Calculated properties

CaO (space group Fm-3m), tensile axis ∥ [100], all other σ_ij = 0 by RPBE (remark: not checked against measurements; in r2SCAN an instability sets in before the peak) -> engineering tensile strain at peak stress 17.5 %
MgF2 (space group P42/mnm), rutile-type structure, in tension along [001], other stresses relaxed by DFT-r2SCAN (remark: not checked against measurements; in r2SCAN an instability sets in before the peak) -> engineering tensile strain at peak stress 32.5 %